{"compound": "trigonal ordered InP₀.₂₅As₀.₇₅", "space_group": "P3m1, trigonal", "method": "PET-OMat-S (machine-learned potential)", "heat of formation [eV atom⁻¹]": -0.2}
{"compound": "tetragonal ordered GaAs₀.₈₇₅Sb₀.₁₂₅", "space_group": "P4̄m2, tetragonal", "method": "DFT-PBEsol", "heat of formation [eV atom⁻¹]": -0.3}
{"compound": "rhombohedral NaPrSe₂", "space_group": "R3̄m, rhombohedral", "method": "DFT (r2SCAN)", "heat of formation [eV atom⁻¹]": -2.0}
{"compound": "BaSrCu4O6", "space_group": "C2/m", "method": "MACE-MPA-0 (machine-learned potential)", "heat of formation [eV atom⁻¹]": -1.4}
{"compound": "rhombohedral La₂AgAu", "space_group": "R3m, rhombohedral", "method": "DFT-PBEsol", "heat of formation [eV atom⁻¹]": -0.3}
{"compound": "cubic Cs₃SO₄Cl", "space_group": "P4̄3m, cubic", "method": "DFT (r2SCAN)", "heat of formation [eV atom⁻¹]": -2.0}
{"compound": "orthorhombic Ca₃YLu₂Ir₆", "space_group": "Cmmm, orthorhombic", "method": "DFT (LDA)", "remark": "doubtful: it includes the strain energy of another functional's geometry", "heat of formation [eV atom⁻¹]": -0.5}
{"compound": "orthorhombic AgGaSSe", "space_group": "I2₁2₁2₁, orthorhombic", "method": "DFT (r2SCAN)", "heat of formation [eV atom⁻¹]": -0.6}
{"compound": "orthorhombic Ti₃Pt₃GeSi₂", "space_group": "Imm2, orthorhombic", "method": "hybrid DFT (HSE06)", "heat of formation [eV atom⁻¹]": -1.1}
{"compound": "rhombohedral yttrium indium oxide (YInO₃)", "space_group": "R3c, rhombohedral", "method": "DFT (LDA)", "remark": "doubtful: it includes the strain energy of another functional's geometry", "heat of formation [eV atom⁻¹]": -2.9}
{"compound": "trigonal TaHf₂S₂Se₄", "space_group": "P3m1, trigonal", "method": "optB88-vdW", "remark": "doubtful: it includes the strain energy of another functional's geometry", "heat of formation [eV atom⁻¹]": -1.3}
{"compound": "trigonal HfCrSi₂C₄", "space_group": "P3m1, trigonal", "method": "r²SCAN+rVV10", "heat of formation [eV atom⁻¹]": 0.0}
{"compound": "trigonal BaLaIr", "space_group": "P3m1, trigonal", "method": "hybrid DFT (HSE06)", "heat of formation [eV atom⁻¹]": -0.4}
{"compound": "BaAg2P2", "space_group": "I4/mmm", "method": "AM05", "remark": "doubtful: it includes the strain energy of another functional's geometry", "heat of formation [eV atom⁻¹]": -0.5}
{"compound": "tetragonal CaCuPN", "space_group": "P4/nmm, tetragonal", "method": "DFT (LDA)", "heat of formation [eV atom⁻¹]": -1.0}
{"compound": "trigonal La₂Ag₂SiZn", "space_group": "P3m1, trigonal", "method": "DFT (r2SCAN)", "heat of formation [eV atom⁻¹]": -0.4}
{"compound": "ZrTi2N3", "space_group": "P4/mmm", "method": "DFT (LDA)", "remark": "doubtful: it includes the strain energy of another functional's geometry", "heat of formation [eV atom⁻¹]": -2.1}
{"compound": "monoclinic GeSnS₃Se", "space_group": "Pm, monoclinic", "method": "rVV10", "heat of formation [eV atom⁻¹]": -0.3}
{"compound": "monoclinic In₃Ga₄SbAs₆", "space_group": "Cm, monoclinic", "method": "DFT (LDA)", "remark": "doubtful: it includes the strain energy of another functional's geometry", "heat of formation [eV atom⁻¹]": -0.2}
{"compound": "monoclinic MgZnHf₄In₆", "space_group": "C2/m, monoclinic", "method": "DFT-PBEsol", "heat of formation [eV atom⁻¹]": -0.2}
{"compound": "monoclinic ordered Hf₂In₀.₅Ga₀.₅", "space_group": "C2/m, monoclinic", "method": "optB88-vdW", "heat of formation [eV atom⁻¹]": -0.2}
{"compound": "orthorhombic Ga₃AlAs₃N", "space_group": "Pmm2, orthorhombic", "method": "DFT (LDA)", "remark": "doubtful: it includes the strain energy of another functional's geometry", "heat of formation [eV atom⁻¹]": -0.4}
{"compound": "tetragonal YTiN", "space_group": "P4/nmm, tetragonal", "method": "DFT (r2SCAN)", "heat of formation [eV atom⁻¹]": -1.3}
{"compound": "trigonal SrSbAsO₆", "space_group": "P312, trigonal", "method": "hybrid DFT (HSE06)", "remark": "doubtful: it includes the strain energy of another functional's geometry", "heat of formation [eV atom⁻¹]": -1.9}
{"compound": "tetragonal MgPbSSe", "space_group": "P4/mmm, tetragonal", "method": "revTPSS", "heat of formation [eV atom⁻¹]": -0.8}
{"compound": "trigonal Ti₂TaNbN₄", "space_group": "P3m1, trigonal", "method": "SevenNet-l3i5 (machine-learned potential)", "heat of formation [eV atom⁻¹]": -1.1}
{"compound": "trigonal In₂AlN₂Sb", "space_group": "P3m1, trigonal", "method": "MACE-MPA-0 (machine-learned potential)", "heat of formation [eV atom⁻¹]": -0.2}
{"compound": "monoclinic Au₅Sn", "space_group": "C2/m, monoclinic", "experiment": "Au5Sn (ζ′, hcp, R32): formation enthalpy -34.8 kJ/mol", "method": "DFT-PBEsol", "heat of formation [eV atom⁻¹]": 0.0}
{"compound": "cubic YLaPdCu", "space_group": "F4̄3m, cubic", "method": "SevenNet-0 (machine-learned potential)", "heat of formation [eV atom⁻¹]": -0.5}
{"compound": "monoclinic WVSiGe₃", "space_group": "Cm, monoclinic", "method": "DFT-PBEsol", "heat of formation [eV atom⁻¹]": -0.2}
{"compound": "tetragonal ordered InP₀.₄As₀.₆", "space_group": "I4̄m2, tetragonal", "method": "hybrid DFT (HSE06)", "heat of formation [eV atom⁻¹]": -0.3}
{"compound": "tetragonal Ga₄AlN₄As", "space_group": "I4̄m2, tetragonal", "method": "MACE-MPA-0 (machine-learned potential)", "remark": "doubtful: it relaxed to a cell whose proportions differ from the given one's by over 8%", "heat of formation [eV atom⁻¹]": -0.5}